First-principles data

[r2SCAN] Ba₂(O₂)F₆ [P1̄, no. 2]: pressure coefficient of the band gap dE_g/dP = 53.2 meV/GPa, computed dE_g/d ln V = -1.80 eV, computed a_V (lowest direct gap) = -1.80 eV, logarithmic volume derivative of the magnetic moment = 0.35, K = 33.9 GPa
[r2SCAN shifted to the HSE06 gap with spin–orbit coupling] PbCdIn₂Cl₆ [P4mm, no. 99]: direct absorption edge (α = 1 μm⁻¹) = 3.50 eV, computed optical absorption onset relative to E_g = 0.31 eV, direct absorption edge (α = 10 μm⁻¹) = 3.56 eV, α at 589 nm (direct transitions only) = 0.00 per μm, limiting efficiency of a 0.5-micrometre-thick solar cell based on the direct absorption spectrum = 1.1 %
[r2SCAN] Fe₅NiAl₆ [Cmmm, no. 65]: shear modulus μ = 70.7 GPa, Young's modulus (Y) = 181 GPa, Poisson ratio (ν) = 0.28, ρ_calc = 5.50 g/cm^3, K = 137 GPa, universal anisotropy factor A_U = 1.7
[r2SCAN] Sc₃Pd₁₂Zn [P4/mmm, no. 123]: Fermi-level DOS projected onto Sc 3d orbitals (per eV per Sc atom) = 0.40, Fermi-level DOS projected onto Pd 4d orbitals (per eV per Pd atom) = 0.66, Fermi-level DOS projected onto Zn 3d orbitals (per eV per Zn atom) = 0.014
[r2SCAN] CoUS₃ [Pnma, no. 62]: site-resolved magnetic moment (Co) = 1.12 μ_B, site-resolved magnetic moment (U) = 1.85 μ_B
[r2SCAN+U] BiVO3F [P21/c]: effective mass of holes in the c direction = 7.4 mₑ, b-axis hole mass m_h,b = 29 mₑ
[r2SCAN] K2RhTe3O12 [R-3m]: ΔE_f = -1.2 eV per atom
[r2SCAN] BaPd₅As₃ [Cmcm, no. 63]: ε″ (interband, 3 eV) = 8.3, ε″ (interband, 5 eV) = 6.2
[r2SCAN] VIr6Al5 [Immm]: Fermi-level DOS including spin-orbit effects = 0.17 per eV per atom, spin-orbit-corrected cohesive energy E_coh = 5.98 eV per atom
[r2SCAN] ScNbAs2 [R3m]: average Bader charge of Sc = 1.61 e, average Bader charge of Nb = 1.22 e, average Bader charge of As = -1.42 e
[r2SCAN] Fe6GeSi [P4/mmm]: λ_dip (reflectance) = 740 nm, R at the reflectance dip = 58 %
[r2SCAN+rVV10] ordered Ba₀.₈Sr₀.₂S [Immm, no. 71]: Ba 5p orbital occupancy per atom = 6.0, Ba 5p-band center vs. VBM (occupied states) = -11.49 eV, S 3p orbital occupancy per atom = 5.5, S 3p-band center vs. VBM (occupied states) = -0.81 eV
[r2SCAN] Sm₂Cu₂In [P4/mbm, no. 127]: shear modulus μ = 27.2 GPa, Young's modulus (Y) = 72.7 GPa, Poisson ratio (ν) = 0.33, ρ_calc = 8.19 g/cm^3, K = 73.1 GPa, universal anisotropy factor A_U = 0.56
[r2SCAN+U] Ag₂CoAlF₇ [P1̄, no. 2]: stiffness matrix element C45 = -0.6 GPa, stiffness matrix element C46 = 0.2 GPa, stiffness matrix element C56 = -3.6 GPa
[r2SCAN+rVV10] C₄H₂N₂O₄ [P2₁2₁2₁, no. 19]: m_e*[001] = 2.8 mₑ, electron mass parallel to the b-axis = 7.1 mₑ, conduction-band effective mass along a = 12 mₑ
[r2SCAN] Mn₂FeSi [I4/mmm, no. 139]: total magnetic moment per atom = 0.3 μ_B/atom
[r2SCAN] BaSbO₂F [Cmcm, no. 63], Mössbauer signal from 121Sb nuclei: Sb isomer shift relative to InSb = -1.04 mm/s, nuclear quadrupole coupling constant of antimony = 15.18 mm/s, principal component of the electric field gradient at the antimony site = -34.6 ×10²¹ V/m², EFG asymmetry parameter η at the Sb site = 0.22
[r2SCAN] ZrZnGe [Pnma]: ε″ (interband, 0.5 eV) = 72, ε″ (interband, 0.75 eV) = 44, ε″ (interband, 1 eV) = 37, ε″ (interband, 1.25 eV) = 27, ε″ (interband, 1.5 eV) = 24, ε″ (interband, 2 eV) = 23
[r2SCAN shifted to the HSE06 gap] Na₂ZnS₂ [P2₁/c, no. 14]: RI at 589 nm (27° from the c axis) = 2.09, n_b(589 nm) = 2.13, n(589 nm) at 30° from the a axis = 2.15
[r2SCAN] LaAg(CO3)2 [C2/c] (remark: elastically unstable): stiffness matrix element C46 = 6.6 GPa
[r2SCAN] BaGa2Sn4 [Cmmm]: Fermi-level DOS including spin-orbit effects = 0.44 per eV per atom
[r2SCAN] Pd₂AuGa₂ [P4/mbm, no. 127]: Ga 4p orbital occupancy per atom = 2.2, occupied Ga 4p band centre relative to E_F = -3.99 eV
[r2SCAN] LiPaTiO₅ [C2/c, no. 15]: n-type DOS effective mass = 12 mₑ, effective density of states in the conduction band at 300 K = 1e+21 cm^-3, energy difference between the first and second conduction bands = 0.00 eV, effective hole mass = 4.6 mₑ, hole density-of-states effective mass = 8.4 mₑ, effective density of states for holes at T = 300 K = 6.1e+20 cm^-3
[r2SCAN] Sr₃Pd₄Ga₄ [I4̄3m, no. 217]: reflectance at a wavelength of 450 nm = 50 %, reflectance at a wavelength of 550 nm = 42 %, reflectance at a wavelength of 633 nm = 65 %, reflectance at a wavelength of 650 nm = 67 %
[r2SCAN+U] Fe₂GeO₅ [P1̄, no. 2]: shear modulus μ = 74.8 GPa, Young's modulus (Y) = 191 GPa, Poisson ratio (ν) = 0.28, ρ_calc = 4.95 g/cm^3, K = 142 GPa, universal anisotropy factor A_U = 0.26
[r2SCAN] Y₂Al₃ [Immm, no. 71]: ε″ (interband, 0.5 eV) = 38, ε″ (interband, 0.75 eV) = 21, ε″ (interband, 1 eV) = 23, ε″ (interband, 1.25 eV) = 23, ε″ (interband, 1.5 eV) = 20, ε″ (interband, 2 eV) = 20
[r2SCAN+rVV10] Cs₂NaTlBi₂ [Ibam, no. 72]: Cs 5p orbital occupancy per atom = 5.9, Cs 5p-band center vs. VBM (occupied states) = -9.71 eV, Tl 6s orbital occupancy per atom = 1.4, Tl 6s-band center vs. VBM (occupied states) = -6.11 eV, Tl 6p orbital occupancy per atom = 1.8, Bi 6s orbital occupancy per atom = 1.7
[r2SCAN] TiRuC [P6̄2m, no. 189]: absolute value of the nuclear quadrupole coupling constant of ruthenium = 37.5 MHz, highest ν_NQR(Ru) = 11.2 MHz
[r2SCAN] Mo₂Fe₃Ni [P6₃/mmc, no. 194]: L* value = 84, CIE 1976 a* coordinate = 0.00, color parameter b* = 1, C* = 1
[r2SCAN] Sc7Sn3N2 [Cmmm]: D(E_F) = 0.59 per eV per atom
[r2SCAN+rVV10] NaZnScCl₆ [P3̄1c, no. 163]: ΔE_f = -2.1 eV per atom
[r2SCAN] Cu₈Ga₂Si [C2/m, no. 12]: volume = 12 Å^3/atom